With HSE06 + spin-orbit coupling, we obtain for electron transport in orthorhombic InP3Si (Pnma, no. 62) a maximum power factor divided by relaxation time at 300 K with a Seebeck coefficient magnitude of at least 100 μV/K of 12 ×10¹⁰ W/(m K² s). With DFT-r2SCAN, we obtain for cubic Ti3Pt intermetallic (Pm-3n, no. 223) a phonon free energy F_ph(50 K) of 33 meV atom⁻¹, a phonon free energy F_ph(100 K) of 30 meV atom⁻¹, a phonon free energy F_ph(200 K) of 14 meV atom⁻¹, a phonon free energy F_ph(298 K) of -14 meV atom⁻¹, a phonon free energy F_ph(600 K) of -140 meV atom⁻¹ and a phonon free energy F_ph(1000 K) of -367 meV atom⁻¹. Calculations on Nd2HgO4 (C2/m) (at 300 K) with DFT-r2SCAN yield a lattice thermal conductivity along the a axis within a single 100 nm grain of 3.6 W m-1 K-1, a lattice thermal conductivity along the b axis within a single 100 nm grain of 3.5 W m-1 K-1 and a lattice thermal conductivity along the c axis within a single 100 nm grain of 3.4 W m-1 K-1. Calculations on monoclinic S2Te (C2, no. 5) with r2SCAN+rVV10 and r2SCAN yield an elastic constant C11 of 16.8 GPa, an elastic constant C12 of 9.6 GPa, an elastic constant C13 of 16.4 GPa, an elastic constant C22 of 22.1 GPa, an elastic constant C23 of 18.4 GPa and an elastic constant C33 of 84.9 GPa. Calculations on holes in Cd2TeSe (P3m1) with r2SCAN + spin-orbit coupling (remark: The undoped crystal's own electrons and holes change the coefficient by 10 μV/K or more up to 10¹⁸ per cm³ at 600 K and up to 10¹⁹ at 900 K, and the second set's often at heavier doping and lower temperature too. Those values, of which some even have their sign reversed, hang on the gap, and on giving electrons and holes the same relaxation time. r2SCAN usually makes a gap too narrow. HSE06 gives these bands a gap of 0.78 eV) yield an absolute Seebeck coefficient S(T = 300 K) at doping level N = 1e+18 cm⁻³ of 396 μV K⁻¹, an absolute Seebeck coefficient S(T = 300 K) at doping level N = 1e+19 cm⁻³ of 211 μV K⁻¹, an absolute Seebeck coefficient S(T = 300 K) at doping level N = 1e+20 cm⁻³ of 84 μV K⁻¹ and an absolute Seebeck coefficient S(T = 300 K) at doping level N = 1e+21 cm⁻³ of 26 μV K⁻¹. With DFT-r2SCAN, we obtain for rhombohedral calcium hafnium oxide CaHfO3 (R-3c, no. 167) a binding energy per atom relative to free atoms (SOC included) of 6.95 eV per atom. Calculations on Ge2Se3 (R-3m) (at 300 K) with r2SCAN+rVV10 (remark: metallic, and in good metals electrons carry most of the heat; the lattice part leaves out scattering by electrons, so may be too high) yield a lattice contribution to the thermal conductivity parallel to a of 3.9 W m-1 K-1, a lattice contribution to the b-axis thermal conductivity of 3.9 W m-1 K-1 and a LTC along the c-axis of 0.79 W m-1 K-1. Calculations on hexagonal strontium zinc fluoride Sr4Zn3F14 (P-62m, no. 189) with DFT-r2SCAN (remark: signs depend on the cell's orientation) yield a r11 Pockels coefficient of -0.41 pm/V. Calculations on spinel CoCr2O4 with r2SCAN+U yield an average phonon frequency of the Co atoms of 214 cm⁻¹, an average phonon frequency of the Cr atoms of 332 cm⁻¹ and an average phonon frequency of the O atoms of 492 cm⁻¹. With DFT-r2SCAN, we obtain for tetragonal Ba2BrInO3 (P4/nmm, no. 129) an electron Fröhlich coupling constant of 2.47, an electron polaron stabilization energy of 91 meV, a conduction-band polaron mass of 0.60 m_e, a hole Fröhlich coupling constant of 4.51, a binding energy of the hole polaron of 171 meV and an average ħω_LO of 36 meV. Calculations on electrons in Sr2RhTaO6 (I4/m) with HSE06 + spin-orbit coupling yield an absolute Seebeck coefficient S(T = 300 K) at doping level N = 1e+18 cm⁻³ of -550 μV K⁻¹, an absolute Seebeck coefficient S(T = 300 K) at doping level N = 1e+19 cm⁻³ of -352 μV K⁻¹, an absolute Seebeck coefficient S(T = 300 K) at doping level N = 1e+20 cm⁻³ of -157 μV K⁻¹ and an absolute Seebeck coefficient S(T = 300 K) at doping level N = 1e+21 cm⁻³ of -50 μV K⁻¹. With DFT-r2SCAN, we obtain for tetragonal strontium calcium chromium oxide SrCaCr2O8 (I-4m2, no. 119) a largest squared electromechanical coupling factor for thickness-shear vibration of 0.7 %, a maximum e_31,f of a clamped film of 0.16 C m⁻² and a largest energy harvesting figure of merit e_31,f²/ε of 0.36 GPa. With DFT-r2SCAN, we obtain for MgCr5Se8 (F-43m) (at 600 K) (remark: metallic, and in good metals electrons carry most of the heat; the lattice part leaves out scattering by electrons, so may be too high) a lattice thermal conductivity of 2.1 W m-1 K-1, an isotopically pure κ_ph of 2.1 W m-1 K-1, a phonon thermal conductivity κ_ph in grains of size 100 nm of 1.6 W m-1 K-1, a phonon thermal diffusivity D_ph of 1.1 mm²/s, an isochoric heat capacity per unit volume of 1.88 MJ/(m³ K) and a mode-heat-capacity-weighted average anharmonic linewidth as a percentage of frequency of 2.6. With DFT-r2SCAN, we obtain for γ-Li3O4V a phonon free energy F_ph(50 K) of 79 meV atom⁻¹, a phonon free energy F_ph(100 K) of 78 meV atom⁻¹, a phonon free energy F_ph(200 K) of 72 meV atom⁻¹, a phonon free energy F_ph(298 K) of 60 meV atom⁻¹, a phonon free energy F_ph(600 K) of -12 meV atom⁻¹ and a phonon free energy F_ph(1000 K) of -161 meV atom⁻¹. Calculations on orthorhombic indium gallium sulfide InGaS3 (Cmc21, no. 36) (300 K) with r2SCAN+rVV10 yield a median group speed of heat-carrying modes in the direction of best heat conduction of 2.0 km/s and a median lifetime of heat-carrying phonons along the direction of highest thermal conductivity of 28 ps. Calculations on monoclinic AsFHfO4 (C2/m, no. 12) with DFT-r2SCAN yield a 1D RMS atomic displacement (O, 0 K) of 5.8 pm, a 1D RMS atomic displacement (O, 300 K) of 9.1 pm, a 1D RMS atomic displacement (F, 0 K) of 6.1 pm, a 1D RMS atomic displacement (F, 300 K) of 10.1 pm, a 1D RMS atomic displacement (As, 0 K) of 3.2 pm and a 1D RMS atomic displacement (As, 300 K) of 5.9 pm.